| compound | symmetry | method | remark | bulk over shear modulus | longitudinal sound speed [km/s] | transverse sound speed [km/s] | mean sound speed [km/s] | Debye temperature [K] | minimum lattice thermal conductivity [W/(m K)] |
|---|---|---|---|---|---|---|---|---|---|
| Ga6Pt4Y | P-6m2 | r2SCAN | metallic, and in good metals electrons carry most of the heat | 4.10 | 4.12 | 1.77 | 2.00 | 232 | 0.65 |